- a Ga vacancy near the interface of SiO2 on the polar faces of GaN, 3.3 Å into the GaN from interface 1, the Ga face, (0001), of GaN against SiO2, at a site bonded to 4 N: HSE06 (remark: one site in one model; this method missed its lab check) thermodynamic charge transition level ε(0/-1) referenced to the GaN valence band maximum 1.10 eV, trap depth below the GaN conduction band edge, 0/-1 transition 2.11 eV, Fermi level above the amorphous SiO$_{2}$ VBM at which charge states 0 and -1 have equal formation energy 2.13 eV, E$_{CBM}$(a-SiO$_{2}$) − ε(0/-1) 5.35 eV
- V_N defect in the interface region of Si$_{3}$N$_{4}$ on GaN(1$\bar{1}$00), at a depth of 3.5 Å in amorphous Si$_{3}$N$_{4}$ from interface 2, 3-fold coordinated by Si: HISS (remark: one site in one model; the defect moves or rebonds away from this site; the same calculation in HSE06 missed its lab check) thermodynamic charge transition level ε(+1/-1) referenced to the GaN valence band maximum 3.65 eV